According to PBEsol, Ga2AlN3 (I-4m2) has a lowest optical phonon frequency at Γ (imaginary shown as negative) of 172.8 1/cm, a mean high-frequency relative permittivity of 5.404, an isotropically averaged refractive index n(λ → ∞) of 2.325 and a linear birefringence (e-ray index minus o-ray index) of -0.008.

According to SevenNet-0 (machine-learned potential), ordered Ta0.5Nb0.5O2 (Cmmm) has a lowest optical phonon frequency at Γ (imaginary shown as negative) of 65.52 1/cm.